crystal; theory; remark; result
melt-quenched amorphous Hf–Zr–Mg–Al–O (11.7 at.% Hf, 9 at.% Zr, 8.6 at.% Mg, 8.3 at.% Al and 62.4 at.% O); r2SCAN+rVV10; a learned potential made the glass; "volumetric mass density 6.048 g/cm3; E 140 GPa; mean cation coordination number 5.60; mean bond length 2.042 angstrom; formation energy -3.45 eV/atom"
amorphous Hf58Ti36Si6 oxide; r2SCAN with HSE06's shift; a learned potential made the glass; "calculated E_g (Tauc) 4.29 eV; index of refraction at 633 nm 2.186"
melt-quenched amorphous In–Sn–Ge–Zr–O (15.1 at.% In, 9.7 at.% Sn, 6.5 at.% Ge, 4.7 at.% Zr and 64.2 at.% O); DFT-r2SCAN; a learned potential made the glass; ε_s 15.9
melt-quenched amorphous GeAsTeSe (atomic ratio Ge:As:Te:Se = 31:19:28:22); r2SCAN+rVV10; a learned potential made the glass; "volumetric mass density 4.963 g/cm3; E 22.5 GPa; mean coordination 2.82; mean bond length 2.529 angstrom; formation energy -0.00910 eV/atom"
melt-quenched amorphous InSe (atomic ratio In:Se = 18:82); r2SCAN+rVV10; a learned potential made the glass; "volumetric mass density 4.790 g/cm3; E 19.4 GPa; mean coordination 2.74; mean bond length 2.555 angstrom; formation energy -0.184 eV/atom"
amorphous La51Si49 oxynitride with 40% N; DFT-HSE06; a learned potential made the glass; calculated band gap including tail states 4.04 eV
melt-quenched amorphous Sn–Ga–Ge–O (21.5 at.% Sn, 11.3 at.% Ga, 2.5 at.% Ge and 64.8 at.% O); r2SCAN with HSE06's shift; a learned potential made the glass; index of refraction at 633 nm 2.017
amorphous Sb5Te64S31; r2SCAN+rVV10; a learned potential made the glass; "volumetric mass density 4.970 g/cm3; E 18.7 GPa; mean coordination 2.26; mean bond length 2.649 angstrom; formation energy 0.101 eV/atom"
amorphous Ni67Ta23Co5W5; DFT-r2SCAN; a learned potential made the glass; "volumetric mass density 12.39 g/cm3; mean coordination 12.2; mean bond length 2.595 angstrom; formation energy -0.0913 eV/atom"
melt-quenched amorphous GeSe (atomic ratio Ge:Se = 24:76); r2SCAN+rVV10; a learned potential made the glass; "volumetric mass density 4.117 g/cm3; E 13.7 GPa; mean coordination 2.48; mean bond length 2.376 angstrom; formation energy -0.136 eV/atom"
melt-quenched amorphous Sn–In–W–Al–O (17.5 at.% Sn, 6.6 at.% In, 5.9 at.% W, 3 at.% Al and 67.1 at.% O); DFT-r2SCAN; a learned potential made the glass; ε_s 16.3
amorphous Sb33Te35Se32; r2SCAN with HSE06's shift; "a learned potential made the glass; this method failed a lab check: Tauc gap, between like materials"; calculated E_g (Tauc) 0.877 eV